1. Ag3Au4Ge (I4/mmm): r²SCAN reflectance (450 nm) 63 %, reflectance (550 nm) 69 %, reflectance (633 nm) 71 %, reflectance (650 nm) 72 %
2. Ga7NiCa2 (P-4m2, no. 115): r²SCAN reflectance (450 nm) 58 %, reflectance (550 nm) 61 %, reflectance (633 nm) 58 %, reflectance (650 nm) 58 %
3. Sn3In3Ca2 (Pmmm, no. 47): r²SCAN reflectance (450 nm) 77 %, reflectance (550 nm) 78 %, reflectance (633 nm) 80 %, reflectance (650 nm) 80 %
4. Ga3Au2PdMg3 (P-62m, no. 189): r²SCAN reflectance (450 nm) 62 %, reflectance (550 nm) 54 %, reflectance (633 nm) 72 %, reflectance (650 nm) 74 %
5. La4P3 (R-3m, no. 166): r2SCAN+rVV10 reflectance (450 nm) 33 %, reflectance (550 nm) 30 %, reflectance (633 nm) 26 %, reflectance (650 nm) 25 %
6. Zn16AgHf2 (R3m, no. 160): r²SCAN reflectance (450 nm) 56 %, reflectance (550 nm) 55 %, reflectance (633 nm) 55 %, reflectance (650 nm) 55 %
7. Ga3CuBa (Cmcm, no. 63): r²SCAN reflectance (450 nm) 50 %, reflectance (550 nm) 52 %, reflectance (633 nm) 57 %, reflectance (650 nm) 58 %
8. RhTa5 (C2/m, no. 12): r²SCAN reflectance (450 nm) 57 %, reflectance (550 nm) 63 %, reflectance (633 nm) 65 %, reflectance (650 nm) 65 %
9. Zn3AuCu4 (Pmma, no. 51): r²SCAN reflectance (450 nm) 51 %, reflectance (550 nm) 80 %, reflectance (633 nm) 87 %, reflectance (650 nm) 87 %
10. MgSc2La (P4mm, no. 99): r²SCAN reflectance (450 nm) 61 %, reflectance (550 nm) 59 %, reflectance (633 nm) 63 %, reflectance (650 nm) 64 %
11. Al3Ru2La (Cmcm, no. 63): r²SCAN reflectance (450 nm) 43 %, reflectance (550 nm) 50 %, reflectance (633 nm) 57 %, reflectance (650 nm) 58 %
12. IrRh3Nb4 (Pmmm, no. 47): r²SCAN reflectance (450 nm) 62 %, reflectance (550 nm) 62 %, reflectance (633 nm) 58 %, reflectance (650 nm) 58 %